DFT results

HSE06 predicts that Ga4Ni2LuEr in No. 38 has a density of states within about 0.2 eV of the Fermi level of 0.311 states/eV per atom, a spin polarisation near the Fermi level of -7.16 % and a largest spin moment on one atom of 3.039 μB. PBEsol gives AgRu2Nb in No. 123 a density of states within about 0.2 eV of the Fermi level of 0.921 states/eV per atom and a mean Fermi velocity of 3.598 10⁵ m/s. TM gives Pb3Au4La in No. 123 (remark: doubtful) a density of states within about 0.2 eV of the Fermi level of 0.343 states/eV per atom. MN15-L gives Cr3Si-type Nb3Si ([001] axis strained by +2.4%, remaining dimensions unchanged) a density of states within about 0.2 eV of the Fermi level of 1.208 states/eV per atom. MS2 gives FeLaCN in No. 129 (5 GPa) a density of states within about 0.2 eV of the Fermi level of 0.373 states/eV per atom. WC gives AuIrMo in No. 11 a density of states within about 0.2 eV of the Fermi level of 0.649 states/eV per atom. r2SCAN predicts that CoPt2Cu2 in P-3m1 (+2.4% uniaxial strain along [0001]) has a density of states within about 0.2 eV of the Fermi level of 0.670 states/eV per atom, a spin polarisation near the Fermi level of -49.39 %, a largest spin moment on one atom of 2.085 μB, an energy relative to the unstrained cell of 6.016 meV/atom and a uniaxial stress, positive in tension of 6.167 GPa. GW (G0W0@PBEsol) predicts that hcp Ru in No. 194 has a density of states within about 0.2 eV of the Fermi level of 0.755 states/eV per atom and a mean Fermi velocity of 6.769 10⁵ m/s. PBEsol gives RhRb2CsO4 in No. 119 a density of states within about 0.2 eV of the Fermi level of 0.502 states/eV per atom, a spin polarisation near the Fermi level of 99.30 % and a largest spin moment on one atom of 0.900 μB. LDA gives SbGa3P2As2 in Cm a density of states within about 0.2 eV of the Fermi level of 0.074 states/eV per atom. r2SCAN gives Cu2CoAl3 in P4/mmm a density of states within about 0.2 eV of the Fermi level of 0.167 states/eV per atom, a spin polarisation near the Fermi level of 25.94 % and a largest spin moment on one atom of 0.873 μB. PBEsol predicts that Zn2Ag5Al in No. 139 (cell parameters taken from MgAg5Zn2) (remark: doubtful: the k-mesh, or the interpolation on it, may be too coarse) has a density of states within about 0.2 eV of the Fermi level of 0.232 states/eV per atom. r2SCAN gives FeZr3Hf3Sb2 in No. 189 a density of states within about 0.2 eV of the Fermi level of 0.939 states/eV per atom. optB88-vdW predicts that cubic TaN (5 GPa) has a density of states within about 0.2 eV of the Fermi level of 0.419 states/eV per atom and a mean Fermi velocity of 9.746 10⁵ m/s. PBEsol gives CuSb in No. 11 (8 GPa) a density of states within about 0.2 eV of the Fermi level of 0.378 states/eV per atom and a mean Fermi velocity of 10.16 10⁵ m/s. PBEsol predicts that Zn2Ir2TiScMg2 in No. 115 (cell parameters taken from Mg2TiVIr2Zn2) has a density of states within about 0.2 eV of the Fermi level of 0.608 states/eV per atom, a shear modulus (Hill average) of 59.63 GPa, a Young's modulus (Hill average) of 160.6 GPa, an elastic constant C11 of 287.7 GPa, an elastic constant C12 of 79.43 GPa and an elastic constant C13 of 156.1 GPa. BEEF-vdW predicts that Al2CuTi2 in No. 160 (-1% uniaxial strain parallel to [0001]) has a density of states within about 0.2 eV of the Fermi level of 0.786 states/eV per atom. LDA predicts that InAu2Ti3 in No. 123 has a density of states within about 0.2 eV of the Fermi level of 1.183 states/eV per atom. HSE06 predicts that AlGa2Ni4La in No. 166 has a density of states within about 0.2 eV of the Fermi level of 0.478 states/eV per atom. SOGGA predicts that Ga3Hf2 in No. 63 (+1.5% uniaxial strain parallel to [010]) has a density of states within about 0.2 eV of the Fermi level of 0.331 states/eV per atom. LDA gives RuPu in No. 221 (+1.6% uniaxial strain parallel to [110]) (remark: doubtful) a density of states within about 0.2 eV of the Fermi level of 2.555 states/eV per atom, a mean Fermi velocity of 1.612 10⁵ m/s, a spin polarisation near the Fermi level of 80.41 % and a largest spin moment on one atom of 4.412 μB. PBEsol predicts that Ni5CoFe in No. 160 has a density of states within about 0.2 eV of the Fermi level of 1.139 states/eV per atom, a spin polarisation near the Fermi level of -66.27 % and a largest spin moment on one atom of 2.349 μB. HSE12 gives Hg3AuSr4 in No. 25 a density of states within about 0.2 eV of the Fermi level of 0.590 states/eV per atom. PBEsol gives Ca2MgAg4In3 in P-4m2 a density of states within about 0.2 eV of the Fermi level of 0.526 states/eV per atom.